Computed values

LDA gives 3C-AlN (+1.5% strain applied along the [111] axis) an energy relative to the unstrained cell of 3.009 meV/atom and a uniaxial stress, positive in tension of 6.425 GPa.
r2SCAN gives ordered Mg0.25Zn0.75S0.5Te0.5 (C2) (-0.8% strain applied along the [100] axis) an energy relative to the unstrained cell of 0.278 meV/atom and a uniaxial stress, positive in tension of -0.451 GPa.
r2SCAN gives ordered Cd0.4Zn0.6S0.2Se0.8 (R3m) (-3% (11-20) biaxial strain) an energy relative to the unstrained cell of 14.36 meV/atom and a mean in-plane stress, positive in tension of -3.121 GPa.
r2SCAN gives AgHg2InS4 (I-42m) (+1% uniaxial strain along [001]) an energy relative to the unstrained cell of 0.195 meV/atom and a uniaxial stress, positive in tension of 0.240 GPa.
MACE-MPA-0 (machine-learned potential) predicts that AlB6N4P3 (R3m) (+1.5% (0001) biaxial strain) has an energy relative to the unstrained cell of 5.682 meV/atom and a mean in-plane stress, positive in tension of 6.660 GPa.
GFN1-xTB (tight binding) predicts that wurtzite InN ([1-100]–[0001] shear strain: +1.5%) has an energy relative to the unstrained cell of 0.280 meV/atom and a shear stress of 0.345 GPa.
HSE06 predicts that ordered In0.2Ga0.8P0.6Sb0.4 (R3m) (+3% (0001) biaxial strain) has an energy relative to the unstrained cell of 19.23 meV/atom and a mean in-plane stress, positive in tension of 3.935 GPa.
r2SCAN gives Ca2AuBi (Fm-3m) (-2.25% (001) biaxial strain) an energy relative to the unstrained cell of 9.869 meV/atom and a mean in-plane stress, positive in tension of -2.655 GPa.
r2SCAN gives Ba2CuAgCd2S5 (Cm) (+2.25% (001) biaxial strain, out-of-plane dimension fixed) an energy relative to the unstrained cell of 8.940 meV/atom and a mean in-plane stress, positive in tension of 2.546 GPa.
HSE06 gives D019 Fe3Ga (P63/mmc) (+1.6% (10-10) biaxial strain, out-of-plane dimension fixed) (remark: doubtful) an energy relative to the unstrained cell of 5.702 meV/atom and a mean in-plane stress, positive in tension of 4.139 GPa.
EAM (force field) predicts that TiAgCu4 (F-43m) ([001]–[110] shear strain: +1.5%) has an energy relative to the unstrained cell of 0.573 meV/atom and a shear stress of 0.882 GPa.
HSE06 predicts that CGe2Si5 (P3m1) ([11-20]–[1-100] shear strain: +1.5%) has an energy relative to the unstrained cell of 0.801 meV/atom and a shear stress of 0.989 GPa.
optB88-vdW predicts that B1 PbSe ([001]–[110] shear strain: +5.4%) has an energy relative to the unstrained cell of 4.528 meV/atom and a shear stress of 0.901 GPa.
r2SCAN gives CsRb2BiF6 (R3) (+1% (0001) biaxial strain, out-of-plane dimension fixed) an energy relative to the unstrained cell of 1.039 meV/atom and a mean in-plane stress, positive in tension of 0.697 GPa.
WC predicts that cooperite (PtS) (-0.5% strain applied along the [100] axis) has an energy relative to the unstrained cell of 0.260 meV/atom and a uniaxial stress, positive in tension of -0.749 GPa.
TM predicts that Al3NPAs (P3m1) (+0.5% (11-20) biaxial strain) has an energy relative to the unstrained cell of 0.417 meV/atom and a mean in-plane stress, positive in tension of 0.873 GPa.